reaction cyclo[C(CH3)(NCH3)N(CH3)Si]* → SiN(C(CH3)(NCH3))(CH3)* on Ru(10-11) | RPBE//rev-vdW-DF2 (remark: a pose with a barely broken bond is lower; DFT didn't follow the whole path) | E_a from the adsorbed reactant 0.62 eV
decomposition of surface-bound MoOI to surface-bound MoO and iodine adatom on Mo(110) | r2SCAN+rVV10//rev-vdW-DF2 (remark: the same calculation in rev-vdW-DF2 missed its lab check) | E_a from the adsorbed reactant 0.35 eV
decomposition of surface-bound CH₃CHNHCH₃ to surface-bound CH₃CNHCH₃ and hydrogen adatom on Rh(111) | rev-vdW-DF2 (remark: this method missed its lab check) | E_a from the adsorbed reactant 0.47 eV
dissociation step *CH₂CH → *CH₂ + *CH on the (111) facet of Ir | optB88-vdW//rev-vdW-DF2 (remark: the same calculation in rev-vdW-DF2 missed its lab check) | E_a from the adsorbed reactant 1.21 eV
reaction Ti(CH3CH(CH3)O)2* → Ti(CH3CH(CH3)O)(CH3C(CH3)O)* + H* on Al-terminated γ-TiAl(110) | rev-vdW-DF2 (remark: this method missed its lab check; the barrier may be too low, as DFT didn't follow the whole path) | E_a from the adsorbed reactant 0.89 eV